Computed values

We ran r2SCAN on orthorhombic Mg<sub>2</sub>AlAsN<sub>4</sub> (Pmn2<sub>1</sub>) and found that its bulk modulus B<sub>0</sub> is 160 GPa.

When Cr3Ir7 (Amm2) is calculated with r2SCAN, the bulk modulus B<sub>0</sub> is 276 GPa.

When monoclinic Mg<sub>2</sub>CdTe<sub>3</sub> (Cc) is calculated with r2SCAN+rVV10, the bulk modulus B<sub>0</sub> is 40 GPa.

When orthorhombic YHf<sub>3</sub>Ir<sub>2</sub> (Pmc2<sub>1</sub>) is calculated with r2SCAN, the bulk modulus B<sub>0</sub> is 132 GPa.

When monoclinic Cd<sub>2</sub>Sn<sub>2</sub>SbAs<sub>3</sub> (C2) is calculated with r2SCAN+rVV10, the bulk modulus B<sub>0</sub> is 54 GPa.

When Na2MnGeO4 (Pc) is calculated with r2SCAN, the bulk modulus B<sub>0</sub> is 74 GPa.

We ran r2SCAN+rVV10 on cubic ZnBe<sub>3</sub>Te<sub>4</sub> (P-43m) and found that its bulk modulus B<sub>0</sub> is 59 GPa.

We ran r2SCAN on tetragonal AgZn<sub>2</sub>InS<sub>4</sub> (I-42m) and found that its bulk modulus B<sub>0</sub> is 69 GPa.

We ran r2SCAN on orthorhombic Rb<sub>3</sub>Tl<sub>3</sub>Bi<sub>2</sub> (Cmcm) and found that its bulk modulus B<sub>0</sub> is 14 GPa.

We ran r2SCAN on Tl2Mn3S6 (C2/m) and found that its bulk modulus B<sub>0</sub> is 45 GPa.

We ran r2SCAN on cubic Laves phase LaAl<sub>2</sub> and found that its bulk modulus B<sub>0</sub> is 70 GPa. Experiment gives LaAl2 (Fd-3m) a bulk modulus of 69 GPa.

When hexagonal Ti<sub>3</sub>RhC<sub>2</sub> (P6<sub>3</sub>/mmc) is calculated with r2SCAN, the bulk modulus B<sub>0</sub> is 221 GPa.

When monoclinic BiMgO<sub>3</sub> (P2<sub>1</sub>/c) is calculated with r2SCAN, the bulk modulus B<sub>0</sub> is 140 GPa.

When tetragonal Mn<sub>2</sub>Fe<sub>5</sub>Al (I4/mmm) is calculated with r2SCAN, the bulk modulus B<sub>0</sub> is 143 GPa.

When cubic InTe (Pm-3m) is calculated with r2SCAN+rVV10, the bulk modulus B<sub>0</sub> is 46 GPa. Experimentally, InTe (Pm-3m) has a bulk modulus of 90.2 GPa (8-coordinate, high-pressure phase).

When orthorhombic Nd<sub>3</sub>AlGe<sub>3</sub> (Imm2) is calculated with r2SCAN, the bulk modulus B<sub>0</sub> is 77 GPa.

We ran r2SCAN on trigonal DyMn<sub>2</sub>O<sub>6</sub> (P-31m) and found that its bulk modulus B<sub>0</sub> is 176 GPa.

When antiperovskite Yb<sub>3</sub>PbO is calculated with r2SCAN, the bulk modulus B<sub>0</sub> is 66 GPa.

We ran r2SCAN+rVV10 on trigonal Mg<sub>4</sub>CdTe<sub>5</sub> (P3m1) and found that its bulk modulus B<sub>0</sub> is 39 GPa.

We ran r2SCAN on monoclinic MnCr<sub>2</sub>S<sub>4</sub> (C2/m) and found that its bulk modulus B<sub>0</sub> is 71 GPa.

We ran r2SCAN+rVV10 on cubic Ga<sub>4</sub>As<sub>3</sub>P (P-43m) and found that its bulk modulus B<sub>0</sub> is 79 GPa.

We ran r2SCAN on orthorhombic Mn<sub>2</sub>Rh (Cmcm) and found that its bulk modulus B<sub>0</sub> is 135 GPa.

We ran r2SCAN+U on triclinic AgNi<sub>2</sub>SeO<sub>6</sub> (P1) and found that its bulk modulus B<sub>0</sub> is 164 GPa.

We ran r2SCAN on monoclinic U<sub>2</sub>V<sub>2</sub>O<sub>11</sub> (P2<sub>1</sub>/c) and found that its bulk modulus B<sub>0</sub> is 41 GPa.

We ran r2SCAN on rhombohedral V<sub>3</sub>W<sub>3</sub>Si<sub>2</sub> (R32) and found that its bulk modulus B<sub>0</sub> is 256 GPa.

We ran r2SCAN on triclinic ZnTaO<sub>3</sub> (P-1) and found that its bulk modulus B<sub>0</sub> is 161 GPa.

When orthorhombic TiVO<sub>4</sub> (Cmmm) is calculated with r2SCAN+U, the bulk modulus B<sub>0</sub> is 250 GPa.

When orthorhombic SrLu<sub>2</sub>S<sub>4</sub> (Pnma) is calculated with r2SCAN, the bulk modulus B<sub>0</sub> is 70 GPa.

We ran r2SCAN on trigonal GeSiO<sub>4</sub> (P3<sub>1</sub>21) and found that its bulk modulus B<sub>0</sub> is 43 GPa.

When cubic Sc<sub>2</sub>RhIn (Fm-3m) is calculated with r2SCAN+rVV10, the bulk modulus B<sub>0</sub> is 111 GPa.

When Sc2VRh5B2 (P4/mbm) is calculated with r2SCAN, the bulk modulus B<sub>0</sub> is 212 GPa.

When triclinic Zn<sub>3</sub>ScMo<sub>2</sub>O<sub>8</sub> (P-1) is calculated with r2SCAN+U, the bulk modulus B<sub>0</sub> is 167 GPa.